Calculated properties

NiY3Te2 in C2/m, No. 12
functional: DFT-r2SCAN
shear modulus μ: 27 GPa
Young's modulus: 70 GPa

La3BN in Pnma, No. 62
functional: DFT-r2SCAN
shear modulus μ: 25 GPa
Young's modulus: 66 GPa

Hg3Ge23 in Pm-3n
functional: DFT-r2SCAN
shear modulus μ: 47 GPa
Young's modulus: 113 GPa

V2Re in P-3m1
functional: DFT-r2SCAN
shear modulus μ: 100 GPa
Young's modulus: 267 GPa